Simulation summary

DFT-PBEsol run on tetragonal Ti4MnAu3 intermetallic (P4/mmm) finished: near-Fermi-level density of states (DOS, window half-width ≈ 0.4 eV) = 0.951 states/eV per atom, near-EF spin polarization = 0.88 %
DFT-PBEsol run on tetragonal CrMn2Pt intermetallic (P4/mmm), V_{Pt}^0 defect, 32-atom cell (remark: doubtful) finished: near-Fermi-level density of states (DOS, window half-width ≈ 0.4 eV) = 1.008 states/eV per atom, near-EF spin polarization = -26.10 %, total spin moment per cell = 17.96 μB, largest local spin magnetic moment μ_spin = 2.208 μB
DFT-r2SCAN run on trigonal niobium disilicide (P3112), Ti_{Nb} defect, 1 in 9 finished: near-Fermi-level density of states (DOS, window half-width ≈ 0.4 eV) = 0.297 states/eV per atom
DFT (LDA) run on 1T-silicon ditelluride, Ru_{Si} defect, 1 in 9 finished: near-Fermi-level density of states (DOS, window half-width ≈ 0.4 eV) = 0.544 states/eV per atom
AM05 run on Mo2NbSe4Te2, Cr_{Mo} defect (next to 6 Se) in a sheet, 1 in 6 (remark: doubtful: the cells may differ in a second way, such as a distortion that only some of them made, so their differences needn't come from the stated change) finished: near-Fermi-level density of states (DOS, window half-width ≈ 0.4 eV) = 0.551 states/eV per atom
DFT-r2SCAN run on tetragonal TaCuAl6 intermetallic (P4/mmm), V_{Al}^0 defect (next to 8 Al, 2 Cu and 2 Ta), 32-atom cell finished: near-Fermi-level density of states (DOS, window half-width ≈ 0.4 eV) = 0.446 states/eV per atom
DFT-r2SCAN run on monoclinic PdAu intermetallic (C2/m), Zn_{Au} defect, 1 in 18 finished: near-Fermi-level density of states (DOS, window half-width ≈ 0.4 eV) = 0.746 states/eV per atom
optB88-vdW run on hexagonal Ca2PtAl3 intermetallic (P63/mmc) finished: near-Fermi-level density of states (DOS, window half-width ≈ 0.4 eV) = 0.360 states/eV per atom
DFT-PBEsol run on tetragonal lanthanum palladium gold antimonide La2Pd3AuSb4 (P-4m2) finished: near-Fermi-level density of states (DOS, window half-width ≈ 0.4 eV) = 0.380 states/eV per atom
DFT-r2SCAN run on TaCrB4 (P6/mmm), Ti substituting for Cr, 1 in 4 finished: near-Fermi-level density of states (DOS, window half-width ≈ 0.4 eV) = 0.245 states/eV per atom, near-EF spin polarization = 13.24 %, total spin moment per cell = 7.106 μB, largest local spin magnetic moment μ_spin = 2.411 μB
DFT-r2SCAN run on trigonal titanium tantalum nitride TiTaN (P3m1) finished: near-Fermi-level density of states (DOS, window half-width ≈ 0.4 eV) = 0.273 states/eV per atom
DFT-HSE06 run on monoclinic Mg7YZn5 intermetallic (C2), Ga_{Zn} defect (12-fold site), 1 in 10 finished: near-Fermi-level density of states (DOS, window half-width ≈ 0.4 eV) = 0.261 states/eV per atom